DFT results

We ran AM05 on Cu1 Ru2 Ti6 Zn3 [Cmmm] (remark: doubtful: it includes the strain energy of another functional's geometry) and found that its alloy formation enthalpy from the P4/mmm parent compounds Ti2RuZn and Ti2CuZn is -4.086 meV atom⁻¹.